First-principles data

| compound | symmetry | system | theory | remark | highest zone-center phonon frequency [cm⁻¹] |
|---|---|---|---|---|---|
| YLaO₃ | P3m1 | -1.2% biaxial strain in the (0001) plane | PBE | without LO-TO splitting | 477 |